Crystal, Space group, Functional, Height of the branch point above the valence-band top [eV]
orthorhombic Ba2 Ca1 P2, No. 63, an estimate of the branch point (r2SCAN+rVV10), 0.59
trigonal Al1 Ge1 Te3, No. 162, an estimate of the branch point (r2SCAN+rVV10), 0.57
trigonal Ca1 P2 Zn2, No. 164, an estimate of the branch point (r2SCAN), 0.17
trigonal Ge3 Se1 Te2, No. 164, an estimate of the branch point (r2SCAN+rVV10), -0.63
rhombohedral Ga1 P1 S1 Zn1, No. 160, an estimate of the branch point (r2SCAN+rVV10), 0.76
triclinic O10 P2 Sn5, No. 2, an estimate of the branch point (r2SCAN), 1.16
chalcopyrite cadmium silicon arsenide, -, an estimate of the branch point (r2SCAN+rVV10), 0.22
tetragonal Ga2 O6 Sr3, No. 139, an estimate of the branch point (r2SCAN), 2.22
tetragonal Ba2 S3, No. 109, an estimate of the branch point (r2SCAN), 1.22
rhombohedral Ca1 Ga2 O7 Sb2, No. 155, an estimate of the branch point (r2SCAN), 1.97
orthorhombic strontium trisulfide, No. 41, an estimate of the branch point (r2SCAN), -0.05
trigonal barium zincate, No. 152, an estimate of the branch point (r2SCAN), 2.20
BaAs2P, C2/m, an estimate of the branch point (r2SCAN), 0.14
monoclinic Ba3 P4 Sn2, No. 14, an estimate of the branch point (r2SCAN+rVV10), 0.47
cubic Ge1 Si7, No. 215, an estimate of the branch point (r2SCAN), -0.06
tetragonal Ba4 Bi2 O1, No. 107, an estimate of the branch point (r2SCAN+rVV10), 0.38
zincblende gallium arsenide, -, an estimate of the branch point (r2SCAN+rVV10), 0.25
cubic S1 Se3 Zn4, No. 215, an estimate of the branch point (r2SCAN), 1.32
Ca2SnO4, Pbam, an estimate of the branch point (r2SCAN), 3.03
tetragonal Al1 Ga1 P2, No. 115, an estimate of the branch point (r2SCAN+rVV10), 0.70
spinel zinc gallate, No. 227, an estimate of the branch point (r2SCAN), 3.40
monoclinic Ba1 S3 Sn1, No. 14, an estimate of the branch point (r2SCAN+rVV10), 1.60
monoclinic In5 P3 S3, No. 8, an estimate of the branch point (r2SCAN+rVV10), 0.73
monoclinic As1 Be2 P3 Si2, No. 5, an estimate of the branch point (r2SCAN), 0.36
rhombohedral S3 Se1 Zn4, No. 160, an estimate of the branch point (r2SCAN), 1.17
Ca5As4P4, C2/m, an estimate of the branch point (r2SCAN), 0.64
CuAu-type InGaAs2, -, an estimate of the branch point (r2SCAN+rVV10), 0.25
orthorhombic Al2 In1 P3, No. 44, an estimate of the branch point (r2SCAN+rVV10), 0.73
orthorhombic Mg1 S3 Zn2, No. 36, an estimate of the branch point (r2SCAN+rVV10), 1.83